{"compound": "BaPt4In6", "space_group": "P-6m2", "system": "Al_In defect (12-fold site), 1 in 18", "method": "HSE06", "ΔE_sub [eV]": -0.2}
{"compound": "Sr3NiAu", "space_group": "C2/m", "method": "PET-OMat-S (machine-learned potential)", "lowest zone-center optical phonon frequency (negative if imaginary) [cm^-1]": 25.32}
{"compound": "MgGaNO(100) surface", "space_group": "Pca21", "system": "14.0 Å film", "method": "r²SCAN+SOC", "valence band maximum below the vacuum level [eV]": 5.2}
{"compound": "Rb2SiF6(110) surface", "space_group": "Fm-3m", "system": "11.9 Å film", "method": "PBEsol", "surface energy σ [J/m^2]": 0.2}
{"compound": "LaAlGeO5", "space_group": "C2/c", "method": "HSE06", "computed band gap [eV]": 5.6}
{"compound": "Fe2Ni(100) surface", "space_group": "Pnma", "system": "10.0 Å film", "method": "r2SCAN", "net magnetic moment μ [μB per atom]": 2.2}
{"compound": "ZrIn3", "system": "(100) slab, about 11 Å thick, with Mg for the outermost In", "method": "PBEsol", "DOS within ~0.2 eV of EF [states/eV per atom]": 0.894}
{"compound": "AlB2-type HfB2", "system": "Ta_Hf defect, 1 in 8", "method": "r²SCAN+SOC", "DOS within ~0.4 eV of EF [states/eV per atom]": 0.129}
{"compound": "MgZn6Se7", "space_group": "R3m", "system": "neutral V_Zn defect (site 3 of 6), 42-atom cell", "method": "r2SCAN", "computed largest gap near EF [eV]": 1.703, "computed electronic gap between occupied and empty levels [eV]": 0.000}
{"compound": "Mg2Cd3S4Se(010) surface", "space_group": "Imm2", "system": "8.2 Å film", "method": "HSE03", "computed min. direct gap [eV]": 2.557}
{"compound": "SrBiO2Br(010) surface", "space_group": "P21/m", "system": "10.6 Å film", "method": "HSEsol", "remark": "doubtful: it includes the strain energy of another functional's geometry", "surface energy σ [J/m^2]": 0.5}
{"compound": "Mg2Cu3Zn", "space_group": "P63/mmc", "system": "neutral Zn_Mg defect, 36-atom cell, from the pure elements", "method": "r2SCAN", "E_f [eV]": 0.4}
{"compound": "In3AlP2Sb2", "space_group": "Amm2", "system": "neutral P_Sb defect (next to 2 Al and 2 In), 32-atom cell, from the pure elements", "method": "r²SCAN-L", "remark": "doubtful: it includes the strain energy of another functional's geometry", "E_f [eV]": -0.3}
{"compound": "ZnAlNO(100) surface", "space_group": "Pca21", "system": "8.2 Å film", "method": "OFR2", "electron affinity [eV]": 3.6}
{"compound": "Al4As3Sb", "space_group": "Amm2", "system": "Sn_Sb defect, 1 in 4", "method": "r2SCAN", "a-axis length [Å]": 4.062, "b [Å]": 16.40, "lattice parameter c [Å]": 11.74, "average nearest-neighbor distance at the 4-coordinate dopant site [Å]": 2.633, "per-atom volume change ΔV/V0 [%]": 0.111}
{"compound": "CaHg2(11-20) surface", "space_group": "P6/mmm", "system": "9.8 Å film", "method": "TASK", "remark": "doubtful", "DOS within ~0.2 eV of EF [states/eV per atom]": 0.612}
{"compound": "TaRu5Si4", "system": "(101) slab, about 9 Å thick (on the ordered crystal's own axes), with Co for the outermost Ru", "method": "HSE06", "computed band gap [eV]": 0.0}
{"compound": "LiNbO3", "space_group": "Pm", "system": "F_O defect (2-fold site), 1 in 18", "method": "PBEsol", "ΔE_sub [eV]": -0.7}
{"compound": "SrPt2CuGa", "space_group": "I-4m2", "method": "PBEsol+SOC", "DOS within ~0.2 eV of EF [states/eV per atom]": 0.443}
{"compound": "Cu2AlTeSe2(100) surface", "space_group": "Cmc21", "system": "11.8 Å film", "method": "r2SCAN", "WF [eV]": 5.6}
{"compound": "PtSe2", "system": "Cl_Se defect in a sheet, 12.5% Cl", "method": "GFN1-xTB (tight binding)", "computed largest gap near EF [eV]": 0.538, "computed electronic gap between occupied and empty levels [eV]": 0.000}
{"compound": "LaAuS2", "space_group": "Pmma", "system": "neutral S_i defect, 32-atom cell", "method": "HSE06", "computed largest gap near EF [eV]": 0.868, "computed electronic gap between occupied and empty levels [eV]": 0.868}
{"compound": "Ga4PBi2Sb", "space_group": "P-42m", "method": "r2SCAN", "V/N [A^3/atom]": 28}
{"compound": "Pd5CuAl6", "space_group": "P2/m", "system": "neutral O_i defect, 24-atom cell", "method": "PBEsol", "largest displacement of a host atom [Å]": 0.449}
{"compound": "Li2HfBr6", "space_group": "P-31m", "system": "neutral F_i defect, 27-atom cell, from the pure elements", "method": "SevenNet-0+D3(BJ) (machine-learned potential)", "remark": "doubtful", "E_f [eV]": -2.0}
{"compound": "MnTiVS4", "space_group": "Cm", "method": "PBEsol", "a-axis length [Å]": 12.20, "b [Å]": 3.238, "lattice parameter c [Å]": 5.817, "density [g cm⁻³]": 4.520, "average nearest-neighbour interatomic distance [Å]": 2.311, "conventional unit-cell parameter β [°]": 115.6}
{"compound": "CaIrSn", "space_group": "P31m", "method": "PBEsol", "DOS within ~0.4 eV of EF [states/eV per atom]": 0.496}
{"compound": "Rh3Cu5", "space_group": "R-3m", "system": "neutral Rh_Cu defect (site 3 of 3), 32-atom cell, Cu-rich", "method": "r2SCAN", "E_f [eV]": 0.2}
{"compound": "Ba4LiAg3Cu4As8", "space_group": "I-42m", "method": "MS0", "remark": "doubtful: it includes the strain energy of another functional's geometry", "excess enthalpy over a mechanical mixture of P4/nmm BaAgCuAs2 and P4/nmm BaLiCuAs2 [meV/atom]": -7.802}
{"compound": "PdNiSn2", "space_group": "P-3m1", "system": "(10-10) surface, 13.9 Å film", "method": "PBEsol", "DOS within ~0.2 eV of EF [states/eV per atom]": 0.521}
{"compound": "MgPtIn", "space_group": "I4mm", "system": "(110) surface, 14.7 Å film", "method": "r2SCAN", "average nearest-neighbour interatomic distance [Å]": 2.772, "distance between the top and bottom atomic planes of the slab [Å]": 12.57, "shortest interatomic distance [Å]": 2.676}
{"compound": "Rh4Co(001) surface", "space_group": "C2/m", "system": "16.8 Å film", "method": "LDA", "net magnetic moment μ [μB per atom]": 0.4}